- (001)-oriented SrTiO₃/BaTiO₃ perovskite superlattice, 1 and 1 cation planes in turn, stress-free, space group Cm: DFT (PBEsol) (remark: not checked against measurements) ω_min of the optical phonons at Γ (40-atom cell, nonanalytic term excluded) 93 cm^-1, maximum optical phonon frequency at Γ (40-atom cell, LO–TO splitting neglected) 801 cm^-1
- rutile TiO2 with 1 Ta for Ti and 1 N for O in 16 formula units, lowest arrangement found, stress-free, space group Cm: DFT (PBEsol) (remark: not checked against measurements) ω_min of the optical phonons at Γ (48-atom cell, nonanalytic term excluded) 46 cm^-1, maximum optical phonon frequency at Γ (48-atom cell, LO–TO splitting neglected) 846 cm^-1